First-principles data

* oxygen-deficient ferroelectric o-phase HfO2 (Pca2_1), uncompensated, O-site vacancy fraction 3.12%, stress-free, Hf32O62 cell, single domain, axis 1 the long one and 3 along the polarization as counted from fluorite: DFT-PBEsol (remark: not checked against measurements) stiffness matrix element C11 386 GPa, stiffness matrix element C22 383 GPa, stiffness matrix element C33 357 GPa, stiffness matrix element C23 124 GPa, stiffness matrix element C13 116 GPa, stiffness matrix element C12 152 GPa
* polar Pca2₁ HfO2 with cation-site fractions of 3.12% Al and 3.12% Ta, stress-free, one quasi-random Hf30AlTaO64 cell, single domain, axis 1 the long one and 3 along the polarization as counted from fluorite: DFT-PBEsol (remark: not checked against measurements) stiffness matrix element C11 368 GPa, stiffness matrix element C22 392 GPa, stiffness matrix element C33 389 GPa, stiffness matrix element C23 129 GPa, stiffness matrix element C13 110 GPa, stiffness matrix element C12 141 GPa
* Ca/Ge co-substituted wurtzite AlN with cation-site fractions of 4.17% Ca and 4.17% Ge, stress-free, one quasi-random Al44Ca2Ge2N48 cell, single domain: hybrid DFT (HSE06) (remark: not checked against measurements) stiffness matrix element C11 379 GPa, stiffness matrix element C12 137 GPa, stiffness matrix element C13 111 GPa, stiffness matrix element C33 357 GPa, stiffness matrix element C44 113 GPa
* Ca/V co-substituted wurtzite AlN with cation-site fractions of 16.7% Ca and 8.33% V, stress-free, one quasi-random Al36Ca8V4N48 cell, single domain: r2SCAN+rVV10 (remark: not checked against measurements) stiffness matrix element C11 289 GPa, stiffness matrix element C12 124 GPa, stiffness matrix element C13 112 GPa, stiffness matrix element C33 261 GPa, stiffness matrix element C44 82 GPa
* Sr/Ge co-substituted wurtzite AlN with cation-site fractions of 8.33% Sr and 8.33% Ge, stress-free, one quasi-random Al40Sr4Ge4N48 cell, single domain: DFT-PBEsol (remark: not checked against measurements) stiffness matrix element C11 310 GPa, stiffness matrix element C12 122 GPa, stiffness matrix element C13 104 GPa, stiffness matrix element C33 307 GPa, stiffness matrix element C44 89 GPa
* HfO2 in space group Pca2₁ (No. 29), (001) film at +1% biaxial strain, single domain, axis 1 the long one and 3 along the polarization as counted from fluorite: DFT (r2SCAN) (remark: not checked against measurements) stiffness matrix element C11 328 GPa, stiffness matrix element C22 405 GPa, stiffness matrix element C33 393 GPa, stiffness matrix element C23 123 GPa, stiffness matrix element C13 90 GPa, stiffness matrix element C12 115 GPa
* Pca2₁ Hf0.25Zr0.75O2 with 6.25% Ge on the cation sites, stress-free, one quasi-random Zr23Hf7Ge2O64 cell, single domain, axis 1 the long one and 3 along the polarization as counted from fluorite: DFT-PBEsol (remark: not checked against measurements) stiffness matrix element C11 307 GPa, stiffness matrix element C22 367 GPa, stiffness matrix element C33 371 GPa, stiffness matrix element C23 129 GPa, stiffness matrix element C13 98 GPa, stiffness matrix element C12 121 GPa
* wurtzite Al0.75Sc0.25N doped with 8.33% Y on the cation sites, (0001) film at -3% biaxial strain, one quasi-random Al32Sc12Y4N48 cell, single domain: DFT (LDA) (remark: not checked against measurements) stiffness matrix element C11 308 GPa, stiffness matrix element C12 177 GPa, stiffness matrix element C13 138 GPa, stiffness matrix element C33 268 GPa, stiffness matrix element C44 70 GPa
* wurtzite Al0.75Sc0.25N doped with 8.33% Lu on the cation sites, stress-free, one quasi-random Al32Sc12Lu4N48 cell, single domain: hybrid DFT (HSE06) (remark: not checked against measurements) stiffness matrix element C11 303 GPa, stiffness matrix element C12 148 GPa, stiffness matrix element C13 130 GPa, stiffness matrix element C33 220 GPa, stiffness matrix element C44 102 GPa
* wurtzite GaN, (0001) film at +2% biaxial strain, single domain: DFT (r2SCAN) (remark: not checked against measurements) stiffness matrix element C11 326 GPa, stiffness matrix element C12 102 GPa, stiffness matrix element C13 87 GPa, stiffness matrix element C33 359 GPa, stiffness matrix element C44 100 GPa
* wurtzite AlN with La on 8.33% of the cation sites, (0001) film at +3% biaxial strain, one quasi-random Al44La4N48 cell, single domain: DFT (r2SCAN) (remark: not checked against measurements) stiffness matrix element C11 291 GPa, stiffness matrix element C12 96 GPa, stiffness matrix element C13 101 GPa, stiffness matrix element C33 269 GPa, stiffness matrix element C44 108 GPa
* polar orthorhombic (Pca21) Hf0.5Zr0.5O2 with Gd on 12.5% of the cation sites, Ge on 6.25% of the cation sites and compensating vacancies on 3.12% of the O sites, stress-free, one quasi-random Hf13Zr13Gd4Ge2O62 cell, single domain, axis 1 the long one and 3 along the polarization as counted from fluorite: DFT (r2SCAN) (remark: not checked against measurements) stiffness matrix element C11 312 GPa, stiffness matrix element C22 359 GPa, stiffness matrix element C33 355 GPa, stiffness matrix element C23 123 GPa, stiffness matrix element C13 103 GPa, stiffness matrix element C12 128 GPa
* Be/Sn co-substituted wurtzite GaN with cation-site fractions of 16.7% Be and 16.7% Sn, stress-free, one quasi-random Ga32Be8Sn8N48 cell, single domain: hybrid DFT (HSE06) (remark: not checked against measurements) stiffness matrix element C11 338 GPa, stiffness matrix element C12 122 GPa, stiffness matrix element C13 95 GPa, stiffness matrix element C33 357 GPa, stiffness matrix element C44 94 GPa
* Ca/Ti co-substituted wurtzite AlN with cation-site fractions of 4.17% Ca and 4.17% Ti, stress-free, one quasi-random Al44Ca2Ti2N48 cell, single domain: r2SCAN+rVV10 (remark: not checked against measurements) stiffness matrix element C11 372 GPa, stiffness matrix element C12 141 GPa, stiffness matrix element C13 115 GPa, stiffness matrix element C33 335 GPa, stiffness matrix element C44 112 GPa
* wurtzite AlN doped with 4.17% Dy on the cation sites, stress-free, one quasi-random Al46Dy2N48 cell, single domain: DFT-PBEsol (remark: not checked against measurements) stiffness matrix element C11 355 GPa, stiffness matrix element C12 135 GPa, stiffness matrix element C13 111 GPa, stiffness matrix element C33 328 GPa, stiffness matrix element C44 104 GPa
* wurtzite Al0.75Sc0.25N with Si on 2.08% of the cation sites and C on 2.08% of the anion sites, stress-free, one quasi-random Al35Sc12SiCN47 cell, single domain: DFT (LDA) (remark: not checked against measurements) stiffness matrix element C11 328 GPa, stiffness matrix element C12 157 GPa, stiffness matrix element C13 136 GPa, stiffness matrix element C33 226 GPa, stiffness matrix element C44 104 GPa